Simulation summary

Calculations on RbCoBiCl6(11-20) surface [P312] (slab thickness = 6.7 Å) with HISS yield an electron affinity (EA) of 3.20 eV. Calculations on SmScGe(100) surface [I4/mmm] (slab thickness = 4.3 Å) with PBEsol yield a mean NN distance of 2.776 angstrom, a geometric slab thickness excluding atomic radii of 3.035 angstrom and a minimum atomic pair distance r_min of 2.624 angstrom.